Computed values

Ca$_{2}$SbBr (11$\bar{2}$0) surface in P$\bar{6}$m2, 10.6 Å slab | SCAN (remark: doubtful: it includes the strain energy of another functional's geometry) | surface energy 0.15 J/m²
Fe7Co5Ni2 in Cmmm | DFT-PBE | density of states within about 0.4 eV of the Fermi level 0.944 states/eV per atom | spin polarisation near the Fermi level -67.41 % | largest spin moment on one atom 2.809 μB